Task: estimate the r²SCAN result for Sc3Au2Ga (space group P4/mmm) (remark: without LO-TO splitting).
Answer: highest zone-center phonon frequency 233 cm⁻¹

Task: estimate the HISS result for CaRh3Ge2 (space group No. 191) (remark: without LO-TO splitting).
Answer: highest zone-center phonon frequency 290 cm⁻¹

Q: What does PET-OMat-S+D3(BJ) (machine-learned potential) give for ScAlPAs (space group No. 8) (remark: without LO-TO splitting)?
A: The highest zone-center phonon frequency is 438 cm⁻¹.

Task: estimate the rev-vdW-DF2 result for ordered AlTe0.5Se0.5 (space group No. 187) (remark: without LO-TO splitting).
Answer: highest zone-center phonon frequency 440 cm⁻¹

Q: What does HSE06 give for MoIr3Si5 (space group P3m1) (remark: without LO-TO splitting)?
A: The highest zone-center phonon frequency is 388 cm⁻¹.

Task: estimate the PBEsol result for Mn4RuGe (space group Cmmm) (remark: doubtful; without LO-TO splitting).
Answer: highest zone-center phonon frequency 283 cm⁻¹

Q: What does PBEsol give for Nb6FeBi2 (space group No. 189) (remark: without LO-TO splitting)?
A: The highest zone-center phonon frequency is 249 cm⁻¹.

Task: estimate the PET-OMat-S (machine-learned potential) result for HfFeCoSi (space group P4222) (remark: without LO-TO splitting).
Answer: highest zone-center phonon frequency 322 cm⁻¹

Q: What does rVV10 give for Hf4VS8Te2 (space group No. 156) (remark: without LO-TO splitting)?
A: The highest zone-center phonon frequency is 320 cm⁻¹.

Q: What does PET-OMat-S (machine-learned potential) give for La2PdPtAu2Al4 (space group Amm2) (remark: without LO-TO splitting)?
A: The highest zone-center phonon frequency is 314 cm⁻¹.

Task: estimate the SevenNet-0 (machine-learned potential) result for MoIr3 (space group No. 139) (remark: without LO-TO splitting).
Answer: highest zone-center phonon frequency 133 cm⁻¹

Task: estimate the GFN1-xTB (tight binding) result for Al3P2As (space group No. 71) (remark: without LO-TO splitting).
Answer: highest zone-center phonon frequency 281 cm⁻¹

Task: estimate the MACE-MPA-0 (machine-learned potential) result for Cd2Mg5S7 (space group No. 160) (remark: without LO-TO splitting).
Answer: highest zone-center phonon frequency 379 cm⁻¹

Q: What does MACE-MPA-0 (machine-learned potential) give for SbGaO3 (space group R3m) (remark: without LO-TO splitting)?
A: The highest zone-center phonon frequency is 642 cm⁻¹.

Q: What does rVV10 give for SbO2IF8 (space group P21/c) (at 2 GPa) (remark: without LO-TO splitting)?
A: The highest zone-center phonon frequency is 742 cm⁻¹.

Task: estimate the PBEsol result for Ti5Ir (space group No. 65) (remark: without LO-TO splitting).
Answer: highest zone-center phonon frequency 269 cm⁻¹

Q: What does PBEsol give for HfAgCuAl (space group F-43m) (remark: without LO-TO splitting)?
A: The highest zone-center phonon frequency is 235 cm⁻¹.

Task: estimate the rVV10 result for C24H18N6 (space group No. 2) (remark: without LO-TO splitting).
Answer: highest zone-center phonon frequency 3193 cm⁻¹

Q: What does MACE-MPA-0 (machine-learned potential) give for Hf2V3Cu (space group No. 166) (remark: without LO-TO splitting)?
A: The highest zone-center phonon frequency is 250 cm⁻¹.

Task: estimate the HSE06 result for Al8Ge (space group No. 139) (remark: without LO-TO splitting).
Answer: highest zone-center phonon frequency 287 cm⁻¹

Task: estimate the PET-OMAD-S (machine-learned potential) result for Ba3LaAg4 (space group R-3m) (remark: without LO-TO splitting).
Answer: highest zone-center phonon frequency 96 cm⁻¹

Q: What does PBEsol give for ScInPbBr6 (space group No. 149) (remark: without LO-TO splitting)?
A: The highest zone-center phonon frequency is 223 cm⁻¹.

Task: estimate the r²SCAN result for IrBi2 (space group No. 12) (remark: without LO-TO splitting).
Answer: highest zone-center phonon frequency 170 cm⁻¹

Q: What does MACE-MPA-0 (machine-learned potential) give for IrNi5CuAu (space group No. 71) (remark: without LO-TO splitting)?
A: The highest zone-center phonon frequency is 265 cm⁻¹.